Computed values

| crystal | system | theory | result |
|---|---|---|---|
| an intermediate of the gas-phase oxidative addition RhCl(PF3) + SiHCl3 → RhH(SiCl3)Cl(PF3) | triplet, with both the old and the new bonds | ωB97X-D3(BJ) | interatomic distance R(Si-H) for the bond cleaved during the reaction 1.57 Å; MBO of the Si–H bond that breaks in the reaction 0.64; Rh–Si distance (bond formed in the reaction) 2.42 Å; Mayer bond order of the new Rh–Si bond made by the reaction 0.57; Rh–H distance (bond formed in the reaction) 1.78 Å; Mayer bond order of the new Rh–H bond made by the reaction 0.33 |
| third transition state in the aqueous cleavage of the Si-H bond of SiH(GeH3)(OH)-H (a cluster model of SiGe) by F⁻ | 3 further explicit waters, etchant at 1 mol/L, associative path; at this point: 2 H transfers | B3LYP-D4/C-PCM | Si–H distance to the leaving group 4.690 Å; magnitude of the unstable-mode frequency 1207 1/cm |
| bimolecular gas-phase insertion step GeH$_2$ + SiH$_2$I$_2$ → GeH$_3$SiHI$_2$ | - | ωB97X-D3(BJ) | r(Si···H) in the product (cleaved bond) 3.17 Å; Si–H Mayer bond order in the product (broken bond) 0.00; newly formed Si–Ge bond distance in the product 2.35 Å; BO_Mayer(Si–Ge) of the new bond in the product 0.95; newly formed Ge–H bond distance in the product 1.53 Å; BO_Mayer(Ge–H) of the new bond in the product 0.96 |
| transition state of the gas-phase protolysis SiH3N(CH3)2 + CH3CH(CH3)OH → SiH2(N(CH3)2)(OCH(CH3)2) + H2 | along the singlet reaction coordinate | ωB97X-D3(BJ) | length of the breaking Si–H bond 1.78 Å; Mayer bond order for the Si-H bond being cleaved 0.52; length of the breaking H–O bond 1.13 Å; Mayer bond order for the H-O bond being cleaved 0.52; length of the forming Si–O bond 1.85 Å; Mayer bond order of the developing silicon–oxygen bond 0.64 |
| first intermediate in the aqueous cleavage of the Si-H bond of SiH2(OH)-H by F⁻ | 3 further explicit waters, etchant at 1 mol/L, associative path; at this point: adduct | B3LYP-D4/C-PCM | Si–H distance to the leaving group 1.493 Å; new Si–F bond length 1.780 Å; angle θ between the newly formed bond and the bond to the leaving group (LG) 90 ° |
| the reactant complex of the gas-phase oxidative addition Pt(CH3)2(CO) + SiH2Cl2 → PtH(SiHCl2)(CH3)2(CO) | singlet | ωB97X-D3(BJ) | interatomic distance R(Si-H) for the bond cleaved during the reaction 1.47 Å; MBO of the Si–H bond that breaks in the reaction 0.94; Pt–Si distance (bond formed in the reaction) 2.98 Å; Mayer bond order of the new Pt–Si bond made by the reaction 0.18; Pt–H distance (bond formed in the reaction) 3.10 Å; Mayer bond order of the new Pt–H bond made by the reaction 0.00 |